| compound | space group | functional | E_vac − EF [eV] |
|---|---|---|---|
| TaP(110) | I41md, #109 | r2SCAN | 3.95 |